Simulation summary

With r²SCAN, we obtain for NiCuPb2 [P-3m1] a density of states within about 0.2 eV of the Fermi level of 0.508 states/eV per atom and a mean Fermi velocity of 7.586 10⁵ m/s.
Calculations on trigonal hafnium zirconium titanium nitride (HfZrTiN3) [P3m1] with GGA-PBEsol yield a density of states within about 0.2 eV of the Fermi level of 0.340 states/eV per atom, a shear modulus (Hill average) of 172.1 GPa, a Young's modulus (Hill average) of 427.3 GPa, an elastic constant C11 of 489.9 GPa, an elastic constant C12 of 144.7 GPa and an elastic constant C13 of 189.6 GPa.
Calculations on cubic Li-Ir-In compound Li2IrIn [F-43m] with rSCAN yield a density of states within about 0.2 eV of the Fermi level of 0.301 states/eV per atom and a mean Fermi velocity of 8.290 10⁵ m/s.
Calculations on trigonal hafnium titanium phosphide (Hf2Ti2P) [P-3m1] with r²SCAN (remark: doubtful: the average over energy may be far from the value at the Fermi level itself, and can even change the other way) yield a density of states within about 0.2 eV of the Fermi level of 0.879 states/eV per atom.
With LAK, we obtain for orthorhombic Mo-Cu-Pt compound Mo4Cu3Pt [Fmm2] (in the unit cell of Mo4Ir3Pt) a density of states within about 0.2 eV of the Fermi level of 0.626 states/eV per atom.
With mBEEF, we obtain for tetragonal LaRu2GeP [I4mm] (under biaxial strain of +2% in the (001) plane, other dimensions fixed) a density of states within about 0.2 eV of the Fermi level of 0.399 states/eV per atom, an energy relative to the unstrained cell of 12.94 meV/atom and a mean in-plane stress, positive in tension of 6.447 GPa.
With WC, we obtain for TiWCrC3 [P3m1] a density of states within about 0.2 eV of the Fermi level of 0.498 states/eV per atom, a spin polarisation near the Fermi level of 27.20 % and a largest spin moment on one atom of 1.730 μB.
With HSE, we obtain for orthorhombic tantalum niobium silicide (TaNbSi) [Fmmm] a density of states within about 0.2 eV of the Fermi level of 0.423 states/eV per atom, a shear modulus (Hill average) of 109.9 GPa, a Young's modulus (Hill average) of 282.7 GPa, a Poisson's ratio (Hill average) of 0.286, a longitudinal speed of sound in a polycrystal of 5.942 km/s and a transverse speed of sound in a polycrystal of 3.250 km/s.
Calculations on tetragonal calcium ruthenium silicide (CaRuSi2) [P4/mmm] with WC yield a density of states within about 0.2 eV of the Fermi level of 0.727 states/eV per atom and a mean Fermi velocity of 3.031 10⁵ m/s.
Calculations on hexagonal Zr4InB2Se [P-6m2] (in the unit cell of Zr4InC2Se) with r²SCAN+rVV10 yield a density of states within about 0.2 eV of the Fermi level of 0.427 states/eV per atom.
Calculations on orthorhombic Au-Sn compound Au3Sn [Pmmn] with optB88-vdW yield a density of states within about 0.2 eV of the Fermi level of 0.246 states/eV per atom.
With LAK, we obtain for MgTi2Ir3 [P4/mmm] a density of states within about 0.2 eV of the Fermi level of 0.487 states/eV per atom.
With HSE, we obtain for orthorhombic tantalum titanium silicide (TaTiSi4) [Amm2] a density of states within about 0.2 eV of the Fermi level of 0.346 states/eV per atom.
With r²SCAN, we obtain for orthorhombic barium palladium antimonide (BaPdSb2) [Cmcm] (remark: doubtful) a density of states within about 0.2 eV of the Fermi level of 0.300 states/eV per atom.
With optB88-vdW, we obtain for tetragonal W-Cu-Ag compound WCu2Ag [P4/mmm] a density of states within about 0.2 eV of the Fermi level of 0.561 states/eV per atom and a mean Fermi velocity of 4.660 10⁵ m/s.
With HSE, we obtain for Ti2Si2TeSe [P4mm] (on the lattice of Zr2Si2TeSe) (remark: doubtful: a control may not isolate what it is meant to, or may not be quite as described) a density of states within about 0.2 eV of the Fermi level of 0.165 states/eV per atom.